DFT results

r2SCAN+rVV10 predicts that the reaction Ga(CH3)3(g) + H* → Ga(CH3)2* + CH4(g) (exchange with a surface group; the two bonds swap partners) at a surface Ge atom next to Si on Si(001)-(2×1):H (in-plane supercell area of 2.36 nm²) has a length of the new Ga-Ge bond in the product of 2.44 Å.